In3PdY3Ge2 [P-62m, hexagonal] was studied in DFT-r2SCAN, where its EFG tensor eigenvalue Vzz for Y equals -0.76 ×10²¹ V/m², its EFG asymmetry (Y) equals 0.71, its EFG tensor eigenvalue Vzz for Pd equals -0.95 ×10²¹ V/m², its EFG asymmetry (Pd) equals 0.00, its abs(CQ) for Pd equals 15.2 MHz and its highest NQR transition frequency for Pd equals 4.57 MHz.
AgCu4La [F-43m, cubic] was studied in DFT-r2SCAN, where its EFG tensor eigenvalue Vzz for La equals 0.00 ×10²¹ V/m², its EFG tensor eigenvalue Vzz for Cu equals -4.06 ×10²¹ V/m², its EFG asymmetry (Cu) equals 0.00, its abs(CQ) for Cu equals 21.6 MHz, its highest NQR transition frequency for Cu equals 10.8 MHz and its EFG tensor eigenvalue Vzz for Ag equals 0.00 ×10²¹ V/m².
Nb2CoSrN4 [Cmcm, orthorhombic] was studied in DFT-r2SCAN, where its EFG tensor eigenvalue Vzz for Sr equals -4.89 ×10²¹ V/m², its EFG asymmetry (Sr) equals 0.43, its abs(CQ) for Sr equals 36.1 MHz, its highest NQR transition frequency for Sr equals 5.92 MHz, its EFG tensor eigenvalue Vzz for Co equals 3.35 ×10²¹ V/m² and its EFG asymmetry (Co) equals 0.65.
Within r2SCAN+U+rVV10, CoTl3Cl5 [I4/mcm, tetragonal] is found to have an EFG tensor eigenvalue Vzz for Co of -1.39 ×10²¹ V/m², an EFG asymmetry (Co) of 0.00, an abs(CQ) for Co of 14.1 MHz and a highest NQR transition frequency for Co of 3.02 MHz.
Within DFT-r2SCAN, Ga6Au2LaBa3 [P6/mmm, hexagonal] is found to have an EFG tensor eigenvalue Vzz for Ba of 10.7 ×10²¹ V/m², an EFG asymmetry (Ba) of 0.38, an abs(CQ) for Ba of 60.9 MHz, a highest NQR transition frequency for Ba of 31.2 MHz, an EFG tensor eigenvalue Vzz for La of -3.57 ×10²¹ V/m² and an EFG asymmetry (La) of 0.00.
Within r2SCAN+rVV10, TiCsSe2S [P-1, triclinic] is found to have an EFG tensor eigenvalue Vzz for Cs of 4.58 ×10²¹ V/m², an EFG asymmetry (Cs) of 0.33, an abs(CQ) for Cs of 0.379 MHz, a highest NQR transition frequency for Cs of 0.080 MHz, an EFG tensor eigenvalue Vzz for Ti of -1.91 ×10²¹ V/m² and an EFG asymmetry (Ti) of 0.98.
MoCrNiRu [Pmmm] was studied in DFT-r2SCAN, where its EFG tensor eigenvalue Vzz for Ru equals -2.57 ×10²¹ V/m², its EFG asymmetry (Ru) equals 0.16, its abs(CQ) for Ru equals 28.6 MHz and its highest NQR transition frequency for Ru equals 8.54 MHz.
YbB2C [P42/mbc, tetragonal] was studied in DFT-r2SCAN, where its EFG tensor eigenvalue Vzz for C equals 1.90 ×10²¹ V/m² and its EFG asymmetry (C) equals 0.12.